Calculated properties

| Compound | Space group | System | Method | Remark | Result |
|---|---|---|---|---|---|
| Rb2PtC2 | P-3m1, #164 | -1.5% biaxial strain parallel to (0001) | DFT (PBEsol) | - | strain energy per atom 2.265 meV atom⁻¹; mean in-plane stress (negative in compression) -0.910 GPa |
| aluminum nitride | - | -2.25% axial strain along [11-20] at fixed cross-section | DFT (PBEsol) | - | strain energy per atom 6.599 meV atom⁻¹; longitudinal stress in uniaxial tension (+) or compression (−) -9.016 GPa |
| ferroelectric sodium nitrite | - | +2.25% [010]/[100] shear strain | DFT (r2SCAN) | - | strain energy per atom 0.202 meV atom⁻¹; tangential stress 0.209 GPa |
| c-boron phosphide | - | -4.5% biaxial strain parallel to (111), zero out-of-plane strain | PET-MAD-S 1.6 (machine-learned potential) | - | strain energy per atom 75.69 meV atom⁻¹; mean in-plane stress (negative in compression) -25.36 GPa |
| marcasite-type ruthenium diarsenide | - | -2.25% biaxial strain parallel to (100) | PET-OMat-S (machine-learned potential) | - | strain energy per atom 11.80 meV atom⁻¹; mean in-plane stress (negative in compression) -5.278 GPa |
| B3 zinc oxide | - | +2.4% biaxial strain parallel to (001) | PET-OMat-S+D3(BJ) (machine-learned potential) | - | strain energy per atom 4.337 meV atom⁻¹; mean in-plane stress (negative in compression) 2.353 GPa |
| BeZnSe2 | R3m | +1.5% biaxial strain in the (0001) plane, other dimensions held | DFT (PBEsol) | - | strain energy per atom 3.926 meV atom⁻¹; mean in-plane stress (negative in compression) 2.358 GPa |
| gallium arsenide | - | +1.5% biaxial strain parallel to (001) | Tersoff (force field) | - | strain energy per atom 4.107 meV atom⁻¹; mean in-plane stress (negative in compression) 1.900 GPa |
| sodium chloride | - | uniaxial strain ∥ [110]: +1.6% | PBE+D3(BJ) | - | strain energy per atom 0.637 meV atom⁻¹; longitudinal stress in uniaxial tension (+) or compression (−) 0.576 GPa |
| KTaO3 | Pm-3m | -2% biaxial strain in the (001) plane | PW91 | - | strain energy per atom 16.73 meV atom⁻¹; mean in-plane stress (negative in compression) -10.58 GPa |
| antifluorite rubidium telluride | - | -3% axial strain along [001] at fixed cross-section | PET-OMAD-S (machine-learned potential) | - | strain energy per atom 3.136 meV atom⁻¹; longitudinal stress in uniaxial tension (+) or compression (−) -0.671 GPa |
| BaAu2 | P6/mmm | +1% biaxial strain in the (10-10) plane, other dimensions held | MACE-MPA-0 (machine-learned potential) | - | strain energy per atom 1.581 meV atom⁻¹; mean in-plane stress (negative in compression) 0.838 GPa |
| bct indium | - | +3% axial strain along [100] at fixed cross-section | AM05 | doubtful | strain energy per atom 2.143 meV atom⁻¹ |
| quartz (silica) | P3_121, #152 | -0.5% biaxial strain parallel to (0001) | Tersoff (force field) | - | strain energy per atom 0.231 meV atom⁻¹; mean in-plane stress (negative in compression) -0.548 GPa |
| B2 ruthenium monosilicide | - | +1.5% axial strain along [110] at fixed cross-section | DFT (PBE) | - | strain energy per atom 3.116 meV atom⁻¹; longitudinal stress in uniaxial tension (+) or compression (−) 5.289 GPa |
| BN | P-6m2 | -2% biaxial strain in the (0001) plane | GFN1-xTB (tight binding) | - | strain energy per atom 26.40 meV atom⁻¹; mean in-plane stress (negative in compression) -23.95 GPa |